DFT results

scalar-relativistic r2SCAN gives a single gas-phase pair of neutral Cr and Co atoms (most stable electronic state found within the spin-unrestricted approach) a ⟨S^2⟩ at 0.2 Å separation of 1.34, a ⟨S^2⟩ at 0.25 Å separation of 1.43, a ⟨S^2⟩ at 0.3 Å separation of 1.26, a ⟨S^2⟩ at 0.35 Å separation of 0.77, a ⟨S^2⟩ at 0.4 Å separation of 0.76 and a ⟨S^2⟩ at 0.45 Å separation of 0.77.
r2SCAN+rVV10 predicts that a neutral Si atom on Ge's site in clean Ge(001)-2×1 (1.28 nm² cell) has an average Si–host bond length in the topmost atomic layer of 2.41 Å, an average bond length between Si in the second atomic layer and its host neighbors of 2.43 Å, a mean length of the Si atom's bonds to the host (in the third atomic layer (between the dimer rows)) of 2.43 Å, a mean length of the Si atom's bonds to the host (in the third atomic layer (under a dimer row)) of 2.41 Å, a mean length of the Si atom's bonds to the host (in the fourth atomic layer (between the dimer rows)) of 2.43 Å and a mean length of the Si atom's bonds to the host (in the fourth atomic layer (under a dimer row)) of 2.39 Å.
optB88-vdW//rev-vdW-DF2 predicts that the formation of SiBr2Cl* and an adsorbed bromine atom from SiBr3Cl* on silicon-terminated C49-type TiSi2(021) (Miller indices for a < c < b) (remark: not checked against measurements) has a reaction energy relative to isolated adsorbed species, without coadsorbate interactions of -1.31 eV.
DD-r2SCAN gives the Cl_O-O_i complex in α-Al2O3 (ground-state configuration in each charge state) (remark: not checked against measurements) a trace of the relaxation volume tensor for q = -1, EF at the VBM of 21.3 Å^3, a ΔV_rel (q = -1, EF = EC) of 13.2 Å^3, a slope of defect formation energy vs. (001) biaxial tensile strain, charge state -1, Fermi level at VBM of -712 meV/%, a dE_f/dε for uniaxial stress ∥ [100] (ε > 0 in tension, q = -1, EF = E_VBM, min. over orientations) of -256 meV/% and a strain coefficient of the formation energy (tension positive) for uniaxial loading along [100] with free lateral relaxation, most positive over orientations, charge -1, Fermi level at EV of -244 meV/%.
HSE06 on r2SCAN geometries predicts that an O atom (bonded to 3 In at 2.04 to 2.11 Å) in amorphous phase of In-Ga-Zn-O with 2:2:1 cation stoichiometry (defect-free quenched configuration #4) (remark: such values missed their lab check; a learned potential made the glass) has a ¹⁷O QCC (C_Q) of 3.50 MHz.
r2SCAN + spin-orbit coupling gives LuNiGa (Pnma) (r2SCAN structure, axes b < a < c) a ⟨vF⟩ of 4.28 ×10⁵ m/s.
r2SCAN + a Boltzmann size-effect model gives cubic Laves phase LaAl2 (Fd-3m, No. 227) ((110) single crystal, in-plane transport perpendicular to [1-10], fully diffuse surface scattering (p = 0)) (remark: not checked against measurements; its bulk resistivity comes from a calculation that missed its lab check) a resistivity of a 5 nm wide square wire at 295 K of 86.8 μΩ·cm, a resistivity of a 10 nm wide square wire at 295 K of 69.0 μΩ·cm and a resistivity of a 20 nm wide square wire at 295 K of 59.9 μΩ·cm.
LAK on r2SCAN geometries gives a Zn atom (bonded to 4 O; to 5 O without the defect; 2.61 Å from the defect) at an O vacancy (charge +2; the missing O was bonded to 2 In and 2 Zn; nearest metals In at 2.5 Å, Zn at 2.6 Å, Zn at 2.6 Å, Zn at 2.6 Å and In at 2.7 Å) in amorphous phase of In-Ga-Zn-O with 5:1:6 cation stoichiometry (remark: such values missed their lab check; a learned potential made the glass) a ⁶⁷Zn NMR quadrupolar coupling parameter C_Q of 35.0 MHz.
RPBE predicts that substitutional Cl on W sites at the WSi2(110)/TiN(111) interface (tetragonal WSi2, Ti-terminated TiN) (one solute per 0.71 nm² of interface, lattice-matched at 4:9 surface cells with a 0.2° twist, mismatch strain of 1.2% and 0.4% taken up by TiN) (remark: not checked against measurements; an idealized interface, with no sites tried inside the TiN) has a lowest segregation energy, referenced to a substitutional site in bulk WSi2 (negative values favour segregation) of -3.13 eV.
rev-vdW-DF2//r2SCAN+rVV10 predicts that atomic O adsorbed on fluorinated rutile SnO2(110), with 4.7 terminal F and 4.7 bridging F per nm² (adsorbate loading of 0.78 per nm²) (remark: not checked against measurements; depends on the slab's thickness) has an adsorbate binding energy Eb (more negative = stronger binding) of -0.88 eV and an adsorption energy referenced to half a gas-phase O2 molecule of 2.20 eV.
ωB97M-V//ωB97X-D3(BJ) gives gaseous MoF5Cl (name: chloropentafluoromolybdenum) (remark: not checked against measurements) a vertical ionisation energy (VIE) of 12.82 eV, a first adiabatic ionization energy of 11.46 eV, a vertical electron affinity of 4.10 eV, an electron affinity E(optimized neutral) − E(optimized anion) of 4.54 eV and an anion vertical detachment energy of 4.92 eV.
r2SCAN-D4//ωB97X-D3(BJ) predicts that C⁺ production in the gas phase through e⁻ + CCl → C⁺ + Cl + 2e⁻ (remark: not checked against measurements) has a thermochemical threshold Eth(0 K) of 15.97 eV.
HSE06 hybrid DFT gives the Va_O-Va_O complex in α-quartz GeO2 (charge +1, spin 1/2, about C1 symmetry, nucleus: O with 2 Ge at 1.73 to 1.76 Å, 3.88 Å from the atom with the most spin) (remark: this charge is never the stable one) a ¹⁷O principal hyperfine coupling constant (smallest in magnitude) of -8.74 MHz, an intermediate-magnitude principal value of the ¹⁷O hyperfine tensor of -9.13 MHz, a ¹⁷O HFC principal value Aii (greatest in magnitude) of -31.5 MHz and a core contribution to the ¹⁷O Fermi contact term of 5.94 MHz.
r2SCAN meta-GGA predicts that an In atom (bonded to 6 O; 3.60 Å from the defect) at interstitial H (charge -1; as H on metal; nearest metals In at 1.7 Å, In at 2.1 Å, In at 3.1 Å, Ga at 3.2 Å and Ga at 3.4 Å) in amorphous phase of In-Ga-Zn-O with 4:1:1 cation stoichiometry (remark: such values missed their lab check, which had only other elements; a learned potential made the glass; usually not the lowest form at this charge) has a nuclear quadrupole interaction constant C_Q(¹¹⁵In) of -141 MHz and an electric-field-gradient (EFG) asymmetry η of 0.13.
rev-vdW-DF2//r2SCAN+rVV10 gives the removal of one surface atom as SiH2(g) on originally adsorbate-free Si(111) in the (2×2) adatom/rest-atom reconstruction, with 5.2 H nm⁻² added by adsorption (simulation cell with a 1.53 nm² cross-section parallel to the surface) (remark: not checked against measurements; a rebuilt layer, which a real surface needn't reach; an upper bound) an energy required for removal at the least strongly held site found, any ligands being taken from the surface of 4.92 eV.
harmonic transition-state theory on r2SCAN+rVV10//rev-vdW-DF2 gives the reaction CH3C(C)CH3* + O* → CH3C(C)CH2* + OH* on the W(110) surface (remark: the same calculation in rev-vdW-DF2 missed its lab check on barriers) a log10 of the forward reaction rate per site in s⁻¹ at unit coverages and 200 °C of 0.3, a log10 of the forward reaction rate per site in s⁻¹ at unit coverages and 300 °C of 2.5, a log10 of the forward reaction rate per site in s⁻¹ at unit coverages and 400 °C of 4.1 and a 300 °C reverse rate constant per site at unit coverages, log10(k/s⁻¹) of 7.6.
LAK on r2SCAN geometries predicts that a Ga atom (bonded to 4 O at 1.83 to 1.91 Å) in amorphous phase of In-Ga-Zn-O with 1:3:2 cation stoichiometry (defect-free quenched configuration #4) (remark: such values missed their lab check; a learned potential made the glass) has a C_Q (e²qQ/h) of ⁷¹Ga of -9.3 MHz.
r2SCAN with semicore states predicts that an O atom (bonded to 1 In, 1 Ga and 1 Zn at 1.80 to 2.04 Å) in amorphous In-Ga-Zn oxide (In:Ga:Zn = 3:1:2) (defect-free, quenched sample 7) (remark: such values missed their lab check; a learned potential made the glass) has a ¹⁷O QCC (C_Q) of 5.51 MHz.
HSE06 ΔSCF on r2SCAN geometries gives a Ga atom (with a share of the trapped electrons; neighbours O at 1.86, 1.91 and 1.93 Å; nearest metal In at 2.80 Å; 1.83 Å from the defect) at an O vacancy holding one H (charge -1; as H on metal; the missing O was bonded to 1 In, 1 Ga and 1 Zn; nearest metals In at 1.7 Å, Ga at 1.8 Å, Zn at 2.1 Å, Zn at 2.8 Å and Ga at 3.1 Å) in a-InGaZnO4 cooled at a rate of 3 × 10¹² K/s (remark: not checked against measurements; a learned potential made the glass; metals trap two of the electrons, and in HSE06 such forms are almost never as stable as charge +1; without the cell's charged background, about 0.2 eV higher per unit of positive charge) a Ga 2p XPS binding energy shift vs. the mean over Ga atoms in the defect-free film of -0.34 eV.
r2SCAN meta-GGA gives a Ga atom (bonded to 4 O; 2.87 Å from the defect) at interstitial H (charge +1; as a hydroxyl; nearest metals Ga at 2.4 Å, In at 2.4 Å, Zn at 2.5 Å, Ga at 2.6 Å and Ga at 2.9 Å) in amorphous phase of In-Ga-Zn-O with 2:3:1 cation stoichiometry (remark: such values missed their lab check; a learned potential made the glass) a C_Q (e²qQ/h) of ⁷¹Ga of -21.2 MHz and an electric-field-gradient (EFG) asymmetry η of 0.05.
transition-state theory on rev-vdW-DF2//r2SCAN+rVV10 gives the etch step (*N)SiF3 + H(g) → *NH + SiF3(g) (H• breaking the last Si-N back bond, from the N side; once the site has reacted with 2 HF) on amorphous Si3N4 with surface concentrations [F] = 4.3 nm⁻² and [NH] = 4.3 nm⁻² (at a site with one Si that starts bonded to F at 1.57, F at 1.58, F at 1.58 and N at 1.67 Å, whose 1.67 Å bond breaks, 1.16 nm² cell) (remark: r2SCAN+rVV10 missed its lab check on barriers; a lower path may exist; its edge-sharing tetrahedra may be unusually reactive; one patch of a glass that a learned potential made; one site of one small amorphous model; semilocal DFT tends to lower or remove radicals' barriers; the surface is metastable, as it has a lower form) a log10 of the forward rate per vacant site (s⁻¹) from the gas at a reactant partial pressure of 1 Torr and 25 °C of -11.9, a log10 of the forward rate per vacant site (s⁻¹) from the gas at a reactant partial pressure of 1 Torr and 250 °C of -4.6 and a log10 of the forward rate per vacant site (s⁻¹) from the gas at a reactant partial pressure of 1 Torr and 600 °C of -0.8.
r2SCAN-D4/SMD//B3LYP-D4 gives the aqueous cleavage of the Si-F bond of Si(OH)2F-F by OH⁻ (3 further explicit waters, etchant at 1 mol/L, an alternative to the lowest path found, associative path) (remark: this method missed its lab check) an overall free-energy barrier ΔG‡ (25 °C, largest climb from the reactants or any earlier minimum) of 52.1 kJ/mol.
RPBE//rev-vdW-DF2 gives the reaction Al(C2H5)(Cp)* → Al(C2H5)* + (Cp)* on Al/Ir-terminated IrAl(110) (remark: this method puts whole depositions too far uphill) a reaction energy relative to isolated adsorbed species, without coadsorbate interactions of -0.07 eV.
LAK + Boltzmann transport with a constant mean free path predicts that tetragonal Pd2SrSb2 (P4/nmm, No. 129) (relaxed using the r2SCAN functional) (remark: not checked against measurements) has a [ρ(B) − ρ(0)]/ρ(0) (orbital, B ⊥ J, mean of three axes, Bλ = 100 T nm) of 3.4 %, a [ρ(B) − ρ(0)]/ρ(0) (orbital, B ⊥ J, mean of three axes, Bλ = 1000 T nm) of 62 %, an orbital LMR at B × MFP = 100 T nm (mean of three axes) of 1.5 % and an orbital LMR at B × MFP = 1000 T nm (mean of three axes) of 17 %.
r2SCAN + spin-orbit coupling + Boltzmann transport gives tetragonal Os2LuSi2 (I4/mmm, No. 139) (remark: the same calculation in r2SCAN missed its lab check) a ρph along the a axis at 373 K of 35.1 μΩ·cm, an electrical resistivity due to phonon scattering at 373 K, current along c of 28.6 μΩ·cm and a ρph,avg at 373 K (average over directions) of 32.7 μΩ·cm.
ωB97X-D3(BJ) gives the transition state of the gas-phase reaction CH3C(O)OH + Si(OCH3)(OSiH3)3 → CH3OH + Si(OSiH3)3(OC(O)(CH3)) (singlet path; second reactant: a molecular model of a methoxy group; surface modeled: silica) a H···O separation in the bond undergoing cleavage of 1.46 Å, a Mayer bond order of the scissile hydrogen–oxygen bond of 0.28, a Si···O separation in the bond undergoing cleavage of 1.86 Å, a Mayer bond order of the scissile silicon–oxygen bond of 0.73, a distance between the H and O atoms of the bond being made of 1.03 Å and a H–O Mayer bond order (forming bond) of 0.75.
r2SCAN ΔSCF on r2SCAN+rVV10 geometries gives a surface Hf atom (bonded to 6 O, and to I of the adsorbate; 1.6 Å below the adsorbate-free surface's top heavy atom; one of 3 alike) beside intact adsorbed HfI4 on OH-terminated m-HfO2(-111) (terminal OH: 2.3 nm⁻², bridging OH: 2.3 nm⁻²) (coverage = 0.76/nm2) (remark: its lab check passed, but had no case like this; at best metastable, as a reacted form is lower; a bond of the surface opens; less sure for a transition metal in a compound) a Hf 4f7/2 CLS relative to the substrate component of 0.17 eV, a ΔBE_initial(Hf 4f7/2) vs. substrate peak of 0.16 eV and a final-state term of ΔEB(Hf 4f7/2) relative to the substrate peak of 0.01 eV.
scalar-relativistic ωB97M-V predicts that a single gas-phase pair of neutral Al and Cs atoms (lowest potential curve found, separated-atom asymptote set to zero) (remark: not checked against measurements) has an interatomic potential at 2 Å of 4.912 eV, an interatomic potential at 2.2 Å of 2.438 eV, an interatomic potential at 2.4 Å of 1.055 eV, an interatomic potential at 2.6 Å of 0.265 eV and an interatomic potential at 2.8 Å of -0.168 eV.
HSE06 on r2SCAN geometries gives an O atom (bonded to 3 Ga; to 3 Ga and 1 Zn without the defect; 2.89 Å from the defect) at an O vacancy holding one H (charge +1; as H on metal; the missing O was bonded to 1 In and 2 Ga; nearest metals Zn at 2.0 Å, In at 2.3 Å, Ga at 2.7 Å, Ga at 3.1 Å and Ga at 3.4 Å) in amorphous In-Ga-Zn oxide (In:Ga:Zn = 1:4:1) (remark: such values missed their lab check; a learned potential made the glass; includes a lasting rearrangement of the glass) a ¹⁷O QCC (C_Q) of 5.20 MHz.
rev-vdW-DF2 predicts that gaseous C2H8Br2Si2 (SMILES Br[SiH2]CC[SiH2]Br) (from the crystal with space group Pbca, 4 formula units per primitive cell) has a dipole moment μ of 0.00 D, a lowest harmonic wavenumber of 24 cm⁻¹, a d_avg(Si–Br) of 2.245 Å and a d_avg(Si–C) of 1.876 Å.
r2SCAN meta-GGA gives the 180° domain wall on (10-10) in R3c LiNbO3 (the X wall) a δDW (2ξ of tanh profile) of 2.1 Å.
r2SCAN+rVV10 predicts that the reaction Si-O + HBr → Si-Br + H-O of one molecule with one Si-O bond in organosilicate glass (SiCOH) with CH2 as a quarter of its bridges (modelled as Si32C16O48H32) (at one 1.6 Å bond picked as typical, with the attacked Si bonded to 4 O, and the leaving O to 2 Si at an angle of 158° to the bond) (remark: the glass is a bond-switching model; the attacked bond doesn't fully break) has a zero-point correction to ETS, with the free gas and the empty glass as reference of 0.13 eV and a ZPE-corrected minus uncorrected reaction energy (both measured from the free gas and the empty glass) of 0.14 eV.